First-principles data

Task: estimate the PBEsol result for Zn<sub>2</sub>BaAs<sub>2</sub> [P-3m1, trigonal].
Answer: compression modulus 58 GPa

Task: estimate the PET-MAD-S 1.6 (machine-learned potential) result for Cs<sub>3</sub>H<sub>2</sub>F [Immm, orthorhombic].
Answer: compression modulus 12 GPa

Task: estimate the PET-OMAD-S+D3(BJ) (machine-learned potential) result for ZnAg<sub>2</sub>SiSe<sub>2</sub>Te<sub>2</sub> [C2, monoclinic].
Answer: compression modulus 55 GPa

Task: estimate the HISS+SOC result for Hf<sub>3</sub>GeO<sub>8</sub> [I-42m, tetragonal].
Answer: compression modulus 244 GPa